DFT results

Within PBE+D3(BJ), AuCu3O8 in Amm2 (at 8 GPa) (remark: doubtful) is found to have a minimum distance from O to its nearest neighbors of 1.873 Å and a largest O–ligand distance in the first coordination shell of 2.035 Å.

Within PBE, MgZn2O3 in Cm is found to have a minimum distance from O to its nearest neighbors of 1.980 Å and a largest O–ligand distance in the first coordination shell of 2.021 Å.

beta-Lu2Si2O7 was studied in PBEsol, where its minimum distance from O to its nearest neighbors equals 1.634 Å and its largest O–ligand distance in the first coordination shell equals 1.643 Å.

Hf2N2O in C2/c, No. 15 was studied in r2SCAN, where its minimum distance from O to its nearest neighbors equals 2.130 Å and its largest O–ligand distance in the first coordination shell equals 2.312 Å.

RbOH in P21/m (+0.75% biaxial strain in the (010) plane) was studied in PBEsol (remark: doubtful), where its minimum distance from O to its nearest neighbors equals 0.976 Å and its largest O–ligand distance in the first coordination shell equals 0.976 Å.

InGaAl2O6 in Cm was studied in PBE, where its minimum distance from O to its nearest neighbors equals 1.748 Å and its largest O–ligand distance in the first coordination shell equals 1.969 Å.

Within PBE, VO2(B) in C2/m, No. 12 is found to have a minimum distance from O to its nearest neighbors of 1.693 Å and a largest O–ligand distance in the first coordination shell of 2.108 Å.

Within PBEsol, a 2D sheet of HAlO2 (+1.2% uniaxial strain in its plane, at right angles to a shortest lattice vector) (remark: doubtful) is found to have a minimum distance from O to its nearest neighbors of 0.975 Å.

Within r2SCAN, InP3O9 in Cc, No. 9 is found to have a minimum distance from O to its nearest neighbors of 1.477 Å and a largest O–ligand distance in the first coordination shell of 1.594 Å.

A 2D sheet of NbOBrI (+1.5% biaxial strain in its plane) was studied in PBE (remark: doubtful), where its minimum distance from O to its nearest neighbors equals 1.798 Å and its largest O–ligand distance in the first coordination shell equals 2.194 Å.

Within PBEsol, HfSi3O8 in C2/m, No. 12 is found to have a minimum distance from O to its nearest neighbors of 1.761 Å and a largest O–ligand distance in the first coordination shell of 1.897 Å.